compound & system & theory & remark & IR intensity per cell with the field normal to the surface [km/mol] \\
\hline
hydroxylated α-Al2O3(0001), with 15.3 bridging OH per nm² & band of the bend of OH bonded to two Al (mixed with the bend of OH bonded to two Al and Mo; the highest in wavenumber of 7 such; one mode per cell) at the reacting site before the step O-H* + (O)2MoF4* → (O)3MoF3* + HF (earlier: MoF6 binds at O-H and loses F as HF, then the grafted group loses F as HF to another O-H), 1.4 nm² cell & r²SCAN+rVV10 & not checked against measurements & 1.0 \\